r²SCAN+rVV10 gives Sr₆PS₂Br₃ (C2/m, monoclinic) a mean net atomic charge of Sr from Bader analysis of 1.40 e, a mean net atomic charge of P from Bader analysis of -2.16 e, a mean net atomic charge of S from Bader analysis of -1.66 e and a mean net atomic charge of Br from Bader analysis of -0.98 e.
r2SCAN predicts that PuPdKS₃ (Cmcm, orthorhombic) has a valence-band separation Ev1 − Ev2 within the VBM spin channel of 0.01 eV.